First-principles data

According to r2SCAN, Ga2AlB2N5 (space group R3m) has a hole mass (harmonic mean over directions) of 0.610 m_e.

At the r2SCAN level, Ni3In2Bi (space group P6/mmm) shows a volume of 17.6 Å³ per atom.